First-principles data

When hexagonal ScZn$_{5}$ (P6/mmm) is calculated with DFT (PBEsol), the density is 6.670 g/cm³, the mean distance to the nearest neighbour is 2.598 Å, the lattice constant a is 5.097 Å, the lattice constant c is 4.115 Å and the mean distance from the Zn site to its first shell of neighbours is 2.536 Å.